- KLiPdCl6 (space group P312), neutral Cl interstitial, 27-atom cell, from the pure elements: DFT-HSE06 (remark: doubtful: it includes the strain energy of another functional's geometry) formation energy E_f 1.27 eV
- NbCaSi2O7 (space group C2), neutral vacant O site (site 1 of 4), 33-atom cell, from the pure elements: MACE-MPA-0 (machine-learned potential) formation energy E_f 5.58 eV
- HgPd5As (space group P4/mmm), neutral B interstitial defect, 28-atom cell, from the pure elements: TM (remark: doubtful: it includes the strain energy of another functional's geometry) formation energy E_f 0.51 eV
- Si9C (space group I-4), neutral H interstitial, 30-atom cell, Si-rich: vdW-DF (remark: doubtful: it includes the strain energy of another functional's geometry) formation energy E_f 1.90 eV